First-principles data

crystal & space group & case & theory & remark & result & expt. \\
\hline
ZnAgCaSi$_2$ & I$\bar{4}$m2 & (001) biaxial strain, ε = +3% & DFT (r2SCAN) & - & density of states within about 0.2 eV of the Fermi level 0.210 states/eV per atom; mean in-plane stress, positive in tension 4.113 GPa & - \\
AlMn & P4/mmm & - & PBEsol+SOC & - & density of states within about 0.2 eV of the Fermi level 0.996 states/eV per atom; largest spin moment on one atom 1.820 μB; largest orbital moment on one atom, in size 0.034 μB & AlMn (τ, P4/mmm): ordered moment = 1.94 μB (for Mn) \\
PtZnTi$_4$ & Cmmm & - & vdW-DF-cx & doubtful: it includes the strain energy of another functional's geometry & energy of mixing from Ti2Pt and Ti2Zn in the I4/mmm structure 5.313 meV/atom & - \\
Al$_2$TeSe$_4$ & I4/m & - & PET-OMAD-S (machine-learned potential) & without LO-TO splitting & highest zone-center phonon frequency 396 cm⁻¹ & - \\
LaCa$_2$Ba & P4/mmm & - & PET-OMAD-S (machine-learned potential) & - & elastic constant C44 19.86 GPa; Poisson's ratio (Hill average) 0.170; longitudinal speed of sound in a polycrystal 3.179 km/s; transverse speed of sound in a polycrystal 2.006 km/s; elastic Debye temperature 187.8 K & - \\
NbCsNa$_2$O$_4$ & I$\bar{4}$2m & (001) biaxial strain, ε = -2% & hybrid DFT (HSE06) & - & computed band gap 5.44 eV & - \\
rock-salt GaN & Fm-3m & -1% uniaxial strain along [001] & GFN1-xTB (tight binding) & - & energy relative to the unstrained cell 0.612 meV/atom; uniaxial stress, positive in tension -1.869 GPa & - \\
Ca$_4$Cs$_4$SbPAs$_2$ & I4mm & - & optPBE-vdW & - & volume 38.6 Å³ per atom & - \\